Computed values

formula  symmetry  functional  remark  result  experimental value
Hf2ReIr  Fm-3m  DFT (r2SCAN)  -  volume 17 Å³ per atom  -
PbFe4O2F10  Amm2  r²SCAN+U  -  net moment 0.0 μB per atom  -
palladium tetrafluoride (PdF4)  #43  r²SCAN+rVV10  -  shear modulus 24 GPa; Young's modulus 62 GPa  -
ordered Na0.5Li0.5N3  #2  DFT (r2SCAN)  -  energy of formation -0.1 eV per atom  -
BaSeS2  #113  DFT (PBE)  -  energy of formation -1.1 eV per atom  -
Cs2TiS4  Cmcm  hybrid DFT (HSE06)  -  theoretical least direct gap 1.77 eV  -
Rb2MgSiS4  #5  hybrid DFT (HSE06)  -  theoretical least direct gap 4.33 eV  -
Hf2SiO6  C2/c  DFT (PBE)  -  theoretical band gap 4.7 eV  -
iron(II) titanate (FeTiO3)  #9  r²SCAN+U  the magnetic order is undecided  largest atomic moment 3.50 μB; magnetisation 0.00 T; lead of parallel spins over the best other order 0.0 meV per magnetic atom  FeTiO3 (ilmenite, R-3): ordered moment 4 μB (for Fe)
LiAlSiS4  #82  hybrid DFT (HSE06)  -  volume 21 Å³ per atom  -
ReNi2Ir3  P-62m  DFT (r2SCAN)  -  density 18.55 g/cm³; cohesive energy 6.42 eV/atom; states at Fermi level 1.04 per eV per atom  -
BaZn2Si2  I4/mmm  DFT (r2SCAN)  -  density 5.27 g/cm³; energy above competing phases -15 meV/atom; cohesive energy 3.22 eV/atom; states at Fermi level 0.17 per eV per atom  -
Te2S3Br2  #5  r²SCAN+D4  -  energy of formation 0.0 eV per atom  -
perovskite TbVO3  #62  hybrid DFT (HSE06)  -  density 7.60 g/cm³  -
La2BiO3Br3  #59  DFT (r2SCAN)  -  energy of formation -2.6 eV per atom  -
RbLi2AlF6  #148  DFT (r2SCAN)  -  energy of formation -3.5 eV per atom  -